DFT results

Compound  Case  Method  Remark  Minimum energy thermochemically required for the reaction at 0 K [eV]
gas-phase dissociative ionization e⁻ + Rh(thd)(CO)2 → Rh(CO)2 + thd⁺ (rearranged) + 2 e⁻  thd: 2,2,6,6-tetramethyl-3,5-heptanedionato  r2SCAN-D4//ωB97X-D3(BJ)  not checked against measurements  10.40